{"compound": "C on O's site with added H near the interface of amorphous SiO₂ on amorphous InGaZnO₄ (model 2)", "system": "1.9 Å from interface 1 on the amorphous InGaZnO₄ side", "method": "DFT-HSE06", "remark": "one site in one model; one charge is only metastable; the glass itself may hold the carrier; its depth differs with its charge; this method missed its lab check", "Fermi level above the amorphous InGaZnO₄ VBM at which charge states +1 and 0 have equal formation energy [eV]": 3.08}
{"compound": "N replacing O near the interface of an amorphous Al₂O₃ layer on amorphous InGaZnO₄", "system": "distance to interface 2 = 6.6 Å, in a-InGaZnO₄, nearest neighbors 2 × Ga, 1 × In, 1 × Zn", "method": "HISS", "remark": "one site in one model; includes a wider rearrangement of the stack; not converged with the cell's size; an unsure charge correction; the same calculation in HSE06 missed its lab check", "Fermi level above the amorphous InGaZnO₄ VBM at which charge states +5 and -1 have equal formation energy [eV]": 2.51}